First-principles data

| Crystal | Space group | Case | experiment | Theory | Remark | Result |
|---|---|---|---|---|---|---|
| Ti53AgC27N27 | No. 1 | - | - | DFT-r2SCAN | - | formation energy from the elements -1.43 eV per atom |
| β-Si3N4 | No. 176 | - | - | G0W0 with the Bethe-Salpeter equation (from r2SCAN) | - | lowest direct excitonic transition energy from G₀W₀ and the Bethe–Salpeter equation 6.52 eV; calculated exciton binding energy included in the optical gap 0.46 eV |
| wolframite-type ScTaO4 | No. 13 | (010) surface | - | band alignment in G0W0 (on r2SCAN's bands) | - | quasiparticle ionisation energy (IE) from G_0W_0 8.48 eV; one-shot GW electron affinity at the most stable facet 2.11 eV |
| CaGa2O(BO3)2 | No. 155 | (0001) surface | - | DFT-r2SCAN | - | surface energy σ 0.94 J/m^2 |
| La16Bi15GaO48 | No. 146 | - | - | DFT-HSE06 | - | cell volume per atom 16.9 Å3/atom |
| Co2PdTe6 | No. 162 | - | - | r2SCAN+rVV10 | - | K0 58 GPa |
| KCuHfS3 | Cmcm | (010) surface | - | r2SCAN+rVV10 | - | ionization potential (IP) 2.02 eV |
| La16IrSi11 | No. 81 | (100) surface | - | DFT-r2SCAN | perhaps lowered by a distortion | surface energy σ 0.96 J/m^2 |
| AgCuIn2Te4 | No. 82 | - | - | HSE06+D3 | - | cell volume per atom 30.6 Å3/atom |
| BaCuSeF | No. 129 | - | - | DFT-r2SCAN | - | formation energy from the elements -2.26 eV per atom |
| NiVO4 | C2/c | - | - | DFT-r2SCAN | - | G 56 GPa; elastic modulus 141 GPa |
| KMnO2 | No. 12 | - | - | r2SCAN+U | - | formation energy from the elements -1.94 eV per atom |
| Ni2ZnSi2 | No. 164 | - | - | DFT-r2SCAN | - | K0 170 GPa |
| K2Zn2O3 | No. 14 | - | - | derived from the study of a defect (r2SCAN, against HSE06's band edges), and from the study of self-trapping (r2SCAN, with the carrier's self-interaction removed) | - | reaction energy for replacement of a hole by a proton -0.97 eV |
| WRu2Be | No. 225 | - | - | DFT-r2SCAN | - | G 135 GPa; elastic modulus 350 GPa |
| Ti2TaC2 | No. 15 | N interstitial (N_i) | - | DFT-r2SCAN | - | binding energy of a single interstitial N atom 3.85 eV; relaxation volume Ω_rel of an interstitial nitrogen atom -1.4 Å^3; difference in total cell magnetic moment (with minus without one interstitial N atom) 0.00 μ_B |
| ThCu2Si2 | No. 139 | (103) surface | - | DFT-r2SCAN | - | workfunction 3.78 eV |
| CaB4 | No. 127 | (111) surface | - | r2SCAN+rVV10 | - | surface energy σ 2.14 J/m^2 |
| CaNiSi | No. 129 | (001) surface, spin-paired calculation | - | DFT-r2SCAN | - | surface energy σ 0.50 J/m^2 |
| CuMg2GaS4 | No. 121 | - | - | DFT-r2SCAN | - | net magnetic moment μ 0.00 μ_B/atom |
| alpha-Zr | No. 194 | (11-22) surface | Zr (α (hcp), P63/mmc): mean surface energy 1.9 J/m² | DFT-r2SCAN | - | surface energy σ 1.88 J/m^2 |
| MgHfO3 | R-3 | (11-20) surface | - | HSE06, as a correction to r2SCAN+rVV10 | - | IP (HSE06) 8.61 eV; depth of the HSE06 conduction band minimum below the vacuum level 1.85 eV |
| SrScF5 | No. 15 | - | - | DFT-HSE06 | - | calculated smallest direct band-gap energy Eg,dir 8.36 eV |
| Ti4O | No. 47 | - | - | DFT-r2SCAN | - | density 4.88 g/cm^3; formation energy with respect to competing phases 16 meV per atom; cohesive energy of the solid 5.53 eV per atom; density of states at the Fermi level 0.66 per eV per atom |